{"compound": "wurtzite GaN", "space_group": "P63mc", "system": "As on N's site next to O on N's site", "method": "HSE06", "net spin moment (charge +2) [μB]": 1, "net spin moment (charge +1) [μB]": 0}
{"compound": "LaSi2P6", "space_group": "Cmc2_1", "system": "(130) surface, terminated by P over P and 3 P, from the bulk band edges", "method": "r2SCAN", "ionization energy [eV]": 5.04}